Simulation summary

Crystal  Case  Theory  Remark  Minimum O–Si bond distance to the substrate [Å]  Longest O–Si bond length to the surface [Å]  Height along the surface normal, measured from the adsorbate-free slab's topmost heavy atom [Å]
bare NiSi(010), in the setting Pnma, whose b is the shortest axis  O atom (bonded to 2 Si of the surface) of adsorbed atomic O, coverage 0.89 per nm²  r2SCAN+rVV10  the thin slab distorts; the surface is metastable, as it has a lower form; a bond of the surface opens  1.70  1.71  1.1